| Formula | Symmetry | System | Theory | Remark | Result |
|---|---|---|---|---|---|
| manganese interstitial in hydrogenated silicon nitride glass (SiN:H), 20 at.% hydrogen | - | Fermi level at mid-gap | PBEsol on r2SCAN geometries | not checked against measurements; the glass is a bond-switching model; no lower charge was tried; the guest binds to a flaw of the glass in some cells | ground-state charge state 0.00 e |
| H-decorated O vacancy near the interface of amorphous Al₂O₃ on amorphous SiO₂ | - | 1.2 Å into the amorphous Al2O3 from interface 2 | HSE06 hybrid DFT | one site in one model; a lower structure may be missing; the passivant doesn't stay bonded at the defect; includes a wider rearrangement of the stack; an unsure charge correction; not checked against measurements | hydrogen binding energy with respect to interstitial H 4.3 Å into amorphous SiO₂ (positive = bound), Fermi level at the valence-band maximum of amorphous Al₂O₃ -0.36 eV |
| zinc-blende ZnS | F-43m | P on S's site, net spin 0 μB at charge +3 and 1 μB at charge +2 | HISS | it has rearranged away from the named sites; a lower electronic state was found; one charge is never the lowest (negative U); such values missed their lab check | reorganisation energy λ for q = +3, starting at the q = +2 equilibrium geometry 1.39 eV; reorganisation energy λ for q = +2, starting at the q = +3 equilibrium geometry 2.46 eV |
| amorphous gallium-zinc oxide (1:1 Ga:Zn) | - | Zn atom (bonded to 3 O; to 4 O without the defect; 1.88 Å from the defect) at an O vacancy (charge 0; the missing O was bonded to 1 Ga and 3 Zn; nearest metals Zn at 1.5 Å, Zn at 1.6 Å, Zn at 1.9 Å, Ga at 1.9 Å and Zn at 3.7 Å) | HSE06 on r2SCAN geometries | such values missed their lab check; a learned potential made the glass | ⁶⁷Zn NQCC (C_Q) -23.6 MHz |
| clean (111) surface of iridium | - | F atom (bonded to Ta; 4.4 Å above the adsorbate-free surface's top heavy atom) of intact adsorbed TaF5, coverage 0.98 per nm² | RPBE ΔSCF on r2SCAN+rVV10 geometries | not checked against measurements; a charge-transfer final state, so the main line may lie higher | ΔE_B(F 1s) + Φ(adsorbate-free surface), relative to the average over 5 F bonded to Ta in gaseous TaF₅ -3.38 eV |
| hydroxylated monoclinic ZrO₂(1̄11) surface (4.5 bridging OH/nm²) | - | surface Zr atom (bonded to 6 O; 1.3 Å below the adsorbate-free surface's top heavy atom) beside the adsorbed product of the step O-H* + (O)2Zr(NMe2)2* → (O)3Zr(NMe2)* + HNMe2 (earlier: Zr(NMe2)4 binds at O-H and loses NMe2 as HNMe2, then the grafted group loses NMe2 as HNMe2 to another O-H), coverage 0.75 per nm² | HSE06 ΔSCF on r2SCAN+rVV10 geometries | its lab check passed, but had no case like this; the product may have lower forms; less sure, as electrons probably drifted into a level that the hole pulls down; less sure for a transition metal in a compound | XPS chemical shift of Zr 3d5/2 from the substrate component 0.35 eV |
| c-BN | - | interstitial zinc, neutral | PBEsol (partly with r2SCAN force constants) + T-matrix | not checked against measurements; from a small supercell, whose images affect the defect strongly | lowest-lying phonon scattering resonance frequency, phase-shift derived, sharp or broad 5.5 THz |
| non-crystalline In–Ga–Zn oxide with [In]:[Ga]:[Zn] = 3:1:2 | - | Ga atom (bonded to 4 O; to 5 O without the defect; 2.14 Å from the defect) at an O vacancy (charge +2; the missing O was bonded to 2 In, 1 Ga and 1 Zn; nearest metals In at 2.0 Å, Ga at 2.1 Å, In at 2.6 Å, Zn at 2.8 Å and Zn at 3.2 Å) | HSE06 on r2SCAN geometries | such values missed their lab check; a learned potential made the glass; includes a lasting rearrangement of the glass | ⁷¹Ga quadrupolar coupling constant C_Q 21.1 MHz |
| AlNi₃ | Pm3̄m, No. 221 | L12 structure, in tension along [111], other stresses relaxed | DFT (PBEsol) | past the first instability in PBEsol | lateral strain in the [11̄0] direction at 27.5% elongation -2.9 %; lateral strain in the [11̄0] direction at 30% elongation -3.0 % |
| m-phase Hf₀.₅Zr₀.₅O₂ (P21/c) with a tin content of 6.25% of all cations | - | clamped to the polar phase's (001) plane at -2% biaxial strain, in its own lowest orientation, one quasi-random Hf15Zr15Sn2O64 cell | DFT (PBEsol) | not checked against measurements | film energy relative to the polar orthorhombic phase (Pca2_1) film -43.1 meV per formula unit |
| reaction Rh(CH2CHCHCH2)(Cp)* + O* → Rh(CH2CHCHCH)(Cp)* + OH* on Rh(111) precovered with 10.2 O per nm² | - | 1.57 nm² cell | r2SCAN+rVV10//rev-vdW-DF2 | the same calculation in rev-vdW-DF2 missed its lab check on clean surfaces' barriers; an adsorbate's ring lies on the surface, and has nearly left its metal; only an estimate, as no saddle converged; the slab's lower magnetic state isn't used | E_TS − E_IS, with the reactants adsorbed separately as the initial state 2.33 eV |
| elementary step Ru(acac)2(CO)₂(ads) → Ru(acac)(CO)₂(ads) + acac(ads) on O-precovered Ru(0001) (7.5 O/nm²) | - | 1.59 nm² cell, acac: acetylacetonate | rev-vdW-DF2 | this method missed its lab check on clean surfaces' barriers; only an estimate, as no saddle converged; the clean surface's value is doubtful | transition-state energy relative to that on the clean surface, both referenced to the gas phase 1.10 eV |
| rhombohedral LaAlO3 | R-3c | N on O's site next to N on O's site, charge +4, C1 symmetry, atom: one of the defect's two N, with 1 N, 1 Al and 2 La as neighbours | r2SCAN meta-GGA | the structure may be metastable in r2SCAN | highest local vibrational mode (LVM) frequency with only this atom allowed to move 1614 cm^-1; middle principal Einstein frequency of the atom with the rest of the lattice held fixed 367 cm^-1; single-atom vibrational frequency in the softest direction with all other atoms frozen 293 cm^-1 |
| Au | Fm-3m | Sn on Au's site at the coherent twin boundary on (111) | r2SCAN (VASP) | - | Bader charge of Sn at the site nearest the fault plane 0.9 e; distance from Sn on the site closest to the fault plane to its nearest Au neighbor 2.941 angstrom; off-site shift Δr(Sn) at the site closest to the fault 0.00 angstrom; Q_Bader(Sn), far from the fault 0.9 e; shortest Sn–Au bond length far from the fault 2.939 angstrom; off-site shift Δr(Sn) at a site remote from the fault 0.00 angstrom |
| CZr | Fm3̄m, No. 225 | substitutional niobium impurity at the zirconium site | PBEsol on r2SCAN geometries | not checked against measurements | Nb impurity formation energy, referenced to bulk Nb and bulk Zr 0.40 eV |
| a-Al₂O₃/a-InGaZn₄O₇ stack | - | Zn atom (bonded to 4 O at 1.91 to 2.15 Å; 2.1 Å from the defect's centre; 0.1 Å into the amorphous Al2O3 from the interface) at an O vacancy (charge +2; 1.0 Å into the amorphous InGaZn4O7 from the interface) in a stack | PBEsol ΔSCF on HSE06 geometries | atoms' shifts narrowly missed their lab check; one small model of the interface; includes a wider rearrangement of the stack | Zn 2p BE shift vs. the same atom without the defect 0.93 eV; initial-state term of ΔE_B(Zn 2p) relative to the same atom in the defect-free model 0.90 eV; Zn 2p ΔBE, final-state part (with defect minus without, same atom) 0.03 eV |